Calculated properties

monoclinic zirconia, Ti–N complex (TiZr–NO), charge +2, spin 1/2, on the O site with 3 Zr at a mean 2.09 Å, about C1 symmetry, nucleus: Zr with 7 O at 2.07 to 2.28 Å, 3.12 Å from the atom with the most spin by r²SCAN on HSE06 geometries (remark: hardly checked against measurements for such a metal; the isotropic part is numerically unsure by about 3 MHz; the isotropic part lacks core polarization; in a test radical the isotropic part was over 25% off the all-electron value) → ⁹¹Zr isotropic hyperfine coupling constant -13.4 MHz
HZO (Pc, no. 7), W–Al complex (WHf–AlZr), polar orthorhombic phase, Hf and Zr in alternate (001) planes, charge -3, spin 1, about C1 symmetry, nucleus: Zr with 7 O at 2.06 to 2.45 Å and 1 W at 2.77 Å, 2.77 Å from the atom with the most spin by DD-PBE0 on HSE06 geometries (remark: hardly checked against measurements for such a metal; the isotropic part is numerically unsure by about 3 MHz; the isotropic part lacks core polarization) → ⁹¹Zr isotropic hyperfine coupling constant 4.06 MHz